Simulation summary

We ran GGA-PBE on cubic ordered HfSi$_{0.25}$Ge$_{0.75}$O$_{4}$ in P$\bar{4}$3m and found that its E$_{mix}$ (ref. HfSiO$_{4}$ and HfGeO$_{4}$, both F$\bar{4}$3m) is 1.567 meV per atom.

When I$_{\mathrm{S}}$ in a sheet of MoS$_{2}$ (doped with 4.17% iodine) is calculated with WC (remark: doubtful), the work function Φ is 4.51 eV.

We ran HSE on the (11$\bar{2}$0) w-BN surface in P6$_{3}$mc (5.1 Å thick film) and found that its ionization energy is 7.46 eV.

When trigonal Cs$_{2}$SnF$_{6}$ in P$\bar{3}$m1 is calculated with HSE06@PBE, the calculated band gap E$_{g}$ is 7.65 eV.

When the (11$\bar{2}$0) trigonal ordered Hg$_{0.5}$Cd$_{0.5}$S$_{0.5}$Te$_{0.5}$ surface in P3m1 (6.6 Å thick film) is calculated with HSE, the calculated band gap E$_{g}$ is 2.15 eV.

When the (100) surface of SiGe in I-4m2 (5.9 Å film, hydrogen-capped) is calculated with PBE0@PBE, the E$_{vac}$ − E$_{CBM}$ is 2.63 eV.

When the (11$\bar{2}$0) trigonal In$_{2}$CS surface in P3m1 (7.6 Å thick film) is calculated with GGA-PBE (remark: doubtful: it includes the strain energy of another functional's geometry), the γ$_{surf}$ is 0.71 J m⁻².

When orthorhombic ordered Hf$_{0.5}$Zr$_{0.5}$SO in Cmmm is calculated with LDA (remark: doubtful: it includes the strain energy of another functional's geometry), the formation energy is -2.61 eV per atom.